First-principles data

lanthanum iridium cobalt phosphide (LaIrCoP2) [I-4m2], As at the P position, with 10% arsenic by r2SCAN -> density of states within about 0.4 eV of the Fermi energy 0.598 states/eV per atom
titanium molybdenum nitride (TiMo3N4) [P63/mmc] by WC -> density of states within about 0.4 eV of the Fermi energy 0.453 states/eV per atom
Au4AgCu2 [Pbam], Pd substituting for Au (12-fold site), 1 in 16 by r²SCAN+D3(BJ)-ATM -> density of states within about 0.4 eV of the Fermi energy 0.297 states/eV per atom
barium iridium oxide (Ba2IrO4) [I4/mmm], Fe at the Ir position, on 1 of 5 sublattice sites by r2SCAN (remark: doubtful) -> density of states within about 0.4 eV of the Fermi energy 0.300 states/eV per atom, spin polarisation near the Fermi level -52.15 %, net spin magnetization integrated over the cell 9.996 μ_B
Hf2S2SeTe [P1] by HSE06+D3(BJ) -> density of states within about 0.4 eV of the Fermi energy 0.106 states/eV per atom
La-Sc-Pt-Al compound La2ScPt4Al3 [P-4m2], neutral Pt vacancy (site 1 of 3), 30-atom supercell by PBEsol -> density of states within about 0.4 eV of the Fermi energy 0.722 states/eV per atom
hafnium zirconium titanium nitride (HfZr2TiN4) [P3m1] by PBEsol -> density of states within about 0.4 eV of the Fermi energy 0.285 states/eV per atom
V-Co-Ga compound VCo2Ga3 [P4/mmm], neutral Co-on-vanadium antisite, 24-atom supercell by r2SCAN (remark: doubtful) -> density of states within about 0.4 eV of the Fermi energy 0.535 states/eV per atom, spin polarisation near the Fermi level 10.08 %, net spin magnetization integrated over the cell 7.189 μ_B, maximum site-projected spin moment 1.641 μ_B
Cr-Al compound CrAl [Imma], neutral Al-on-Cr antisite, 36-atom supercell by SCAN (remark: doubtful) -> density of states within about 0.4 eV of the Fermi energy 0.582 states/eV per atom, spin polarisation near the Fermi level -7.14 %, net spin magnetization integrated over the cell 13.89 μ_B, maximum site-projected spin moment 2.297 μ_B
Sc6As5Te [C2/m], neutral Te-on-As antisite (site 1 of 3), 36-atom supercell by PBEsol (remark: doubtful: the average over energy may be far from the value at the Fermi level itself, and can even change the other way) -> density of states within about 0.4 eV of the Fermi energy 0.267 states/eV per atom
D019 Ti3Sn, Nb at the Sn position, on 1 of 6 sublattice sites by r²SCAN+SOC -> density of states within about 0.4 eV of the Fermi energy 1.109 states/eV per atom
Sc6SiSe3S2 [C2/m], Ti substituting for Sc (site 2 of 2), 1 in 18 by r²SCAN+D3(BJ) -> density of states within about 0.4 eV of the Fermi energy 0.458 states/eV per atom
platinum indium phosphide (Pt4InP) [P4/mmm], neutral P vacancy, 24-atom supercell by TM -> density of states within about 0.4 eV of the Fermi energy 0.433 states/eV per atom
zirconium titanium tin silicide (Zr3Ti3Sn2Si) [P-62m], Sb at the Sn position, with 16.7% antimony by r²SCAN+D3(BJ)-ATM -> density of states within about 0.4 eV of the Fermi energy 0.527 states/eV per atom
TiMo3Se8 [P-6m2], neutral H interstitial, 36-atom cell by LDA -> density of states within about 0.4 eV of the Fermi energy 0.204 states/eV per atom
USAs [P4/nmm], neutral S vacancy, 24-atom supercell by r2SCAN -> density of states within about 0.4 eV of the Fermi energy 0.742 states/eV per atom, spin polarisation near the Fermi level 71.78 %, net spin magnetization integrated over the cell 22.99 μ_B, maximum site-projected spin moment 2.471 μ_B
Pd-Au-Ag-Cu compound PdAuAgCu [P4mm] by rMS-RPBEl -> density of states within about 0.4 eV of the Fermi energy 0.356 states/eV per atom
strontium aluminum silicide (SrAl3Si) [I4mm], Sb at the Si position, on 1 of 5 sublattice sites by optB88-vdW -> density of states within about 0.4 eV of the Fermi energy 0.403 states/eV per atom
Mg-Sc-Cu compound Mg3Sc4Cu [P4/mmm], Cd at the Mg position (13-fold site), on 1 of 12 sublattice sites by HSE06 -> density of states within about 0.4 eV of the Fermi energy 0.599 states/eV per atom
Sn3Te4 [R-3m], Bi substituting for Sn (site 2 of 2), 1 in 12 by rVV10 -> density of states within about 0.4 eV of the Fermi energy 0.540 states/eV per atom
Rh-Pt-Al compound Rh5PtAl6 [C2/m], Pb at the Al position (next to 6 Al, 2 Pt and 6 Rh), on 1 of 18 sublattice sites by r2SCAN -> density of states within about 0.4 eV of the Fermi energy 0.281 states/eV per atom
SrMg5In2 [Immm], Ge substituting for In, 1 in 6 by HISS -> density of states within about 0.4 eV of the Fermi energy 0.302 states/eV per atom
Ni-Au-In-Sn compound Ni3Au3InSn5 [P3m1], neutral Au vacancy (site 1 of 3), 36-atom supercell by AM05 -> density of states within about 0.4 eV of the Fermi energy 0.482 states/eV per atom
Ti2MoPd [Fm-3m] by mBEEF -> density of states within about 0.4 eV of the Fermi energy 0.530 states/eV per atom